r²SCAN gives Ba₂La₃Si₃O₁₂F in P6₃/m, No. 176 an effective hole mass parallel to the ab plane of 8.0 m₀ and a hole eff. mass (c direction) of 3.0 m₀.